Formula	Space group	System	Method	Remark	Result
HCOOH on the (101̄5) surface of ruthenium precovered with 8.9 CO species per nm²	-	simulation cell of 1.35 nm² in the surface plane	RPBE//rev-vdW-DF2	the same calculation in rev-vdW-DF2 missed its lab check on clean surfaces; the layer rearranges into a higher form than its reference, and a lower one may exist; the search may have missed a lower arrangement of the layer	adsorption energy (negative if bound) 0.38 eV
amorphous In-Zn oxide (In:Zn = 1:3)	-	O atom (bonded to 2 In and 1 Zn; 2.57 Å from the defect) at interstitial H (charge +1; as a hydroxyl; nearest metals Zn at 2.4 Å, In at 2.5 Å, Zn at 2.5 Å, In at 2.6 Å and Zn at 3.0 Å)	r2SCAN meta-GGA	not checked against measurements; a learned potential made the glass; without the cell's charged background, about 0.2 eV higher per unit of positive charge; with the core hole its sign may differ	initial-state O 1s binding-energy shift (relative to its element's mean in the defect-free film) -0.17 eV; initial-state O 1s binding-energy shift (relative to the same atom without the defect) 0.00 eV
a shorted capacitor of tetragonal (P4mm) PbTiO3 (001) between Al(001) electrodes	-	16 cation planes thick, ending in TiO2 below and PbO above, fcc Al strained to fit the film, abrupt single-domain model, polarized away from the top interface	PBEsol on r2SCAN+rVV10 geometries	the same calculation in HSE06 missed its lab check; an electrode reconstructed; sensitive to the k-mesh; carriers spilled into the film in r2SCAN+rVV10, so barriers and fields reflect a pinned band edge, not the interface	electron barrier (interface that the polarization points away from) 0.20 eV; electron barrier (interface that the polarization points toward) -0.53 eV; hole barrier (interface that the polarization points away from) 1.40 eV; hole barrier (interface that the polarization points toward) 2.14 eV
4H-SiC	P63mc	Sc on Si's site next to interstitial H, on the quasi-cubic site of Si, net spin 1 μB at charge -1 and 0 μB at charge -2, in a metastable form at charge -1	HISS	one charge is never the lowest (negative U); this method missed its lab check	transition level above valence band (-1/-2) 1.53 eV; transition level below conduction band (-1/-2) 2.15 eV
vanadium nitride	P6̄m2, #187	Pt impurity, chemical potentials bounded by the elemental phases or spontaneous vacancy formation, competing compounds not considered	optB86b-vdW on r2SCAN geometries	the same calculation in r2SCAN missed its lab check; this route is in doubt	equilibrium activation energy of diffusion by V vacancies, from its most stable site (V-rich) 6.82 eV; equilibrium activation energy of diffusion by V vacancies, from its most stable site (N-rich) 4.08 eV
SiH3(NMe2) adsorbed on α-quartz SiO2(0001) with 9.7 F per nm²	-	intact molecule, surface coverage 0.70 nm^-2	r2SCAN+rVV10	-	deformation energy of the surface 0.01 eV; deformation energy of the adsorbate 0.01 eV; interaction energy of the deformed adsorbate and surface -0.36 eV; nonlocal dispersion term of the adsorption energy -0.23 eV
a-InGaZnO (In:Ga:Zn = 2:1:1)	-	O atom (bonded to 2 In, 1 Ga and 1 Zn; 2.77 Å from the defect) at an O vacancy holding one H (charge -1; as H on metal; the missing O was bonded to 1 In, 1 Ga and 1 Zn; nearest metals Ga at 1.5 Å, In at 1.8 Å, Zn at 2.1 Å, In at 3.6 Å and In at 3.6 Å)	LAK on r2SCAN geometries	such values missed their lab check; a learned potential made the glass; it may ionize in a larger cell; metals trap two of the electrons, and in HSE06 such forms are almost never as stable as charge +1	quadrupole coupling C_Q of ¹⁷O 2.93 MHz
Pca2₁ HfO₂ with 6.25% Y on cation sites, compensated by vacancies on 1.56% of O sites	-	polar-phase (111) in-plane lattice, ε∥ = 0%, this phase in its lowest-energy epitaxial orientation, single quasirandom Hf₃₀Y₂O₆₃ supercell	r2SCAN+rVV10	-	volume per cation site 33.51 Å³; mean in-plane stress (positive if tensile) 0.3 GPa